{"compound": "interstitial O near the interface of amorphous Al2O3 on amorphous SiO2", "system": "4.7 Å into the amorphous Al2O3 from interface 1, bonded to 2 Al + 1 O at charge +1, bonded to 3 Al at charge -2", "method": "TASK", "remark": "one site in one model; the glass itself may hold the carrier; includes a wider rearrangement of the stack; the defect moves or rebonds away from this site; not converged with the cell's size; its depth differs with its charge; the same calculation in HSE06 missed its lab check", "ε(0/-2) − E_VBM, a-Al2O3 [eV]": 0.94}